Calculated properties

Within PET-OMat-S (machine-learned potential), FeB-type MnB in Pnma (+2% uniaxial strain along [100]) is found to have an energy relative to the unstrained cell of 3.105 meV/atom and a uniaxial stress, positive in tension of 5.910 GPa.
orthorhombic Ge₃Si₅ in Cmm2 (under uniaxial strain of +0.8% in the [010] direction) was studied in MACE-MPA-0 (machine-learned potential), where its energy relative to the unstrained cell equals 0.492 meV/atom and its uniaxial stress, positive in tension equals 0.928 GPa.